First-principles data

crystal; case; functional; remark; gallium-69 contact hyperfine constant [MHz]; dipolar hyperfine coupling T(⁶⁹Ga) (A∥ = A_iso + 2T) [MHz]
gallium nitride GaN; point defect Co_{Ga}, charge -1, spin 3/2, about C3v symmetry, nucleus: Ga with 4 N at 1.95 to 1.97 Å, 5.17 Å from the atom with the most spin; DD-PBE0 on HSE06 geometries; the isotropic part lacks core polarization; -0.92; 0.14